{"formula": "reaction CpH* → (Cp)* + H* on Al-terminated θ-CuAl2(001)", "xc": "RPBE//rev-vdW-DF2", "remark": "not checked against measurements", "ΔE of reaction with adsorbates at infinite separation [eV]": 0.34}
{"formula": "an extra Na atom in amorphous TiO2", "case": "Fermi level at mid-gap", "xc": "r2SCAN", "remark": "not checked against measurements; a learned potential made the glass", "most stable charge state [e]": 1}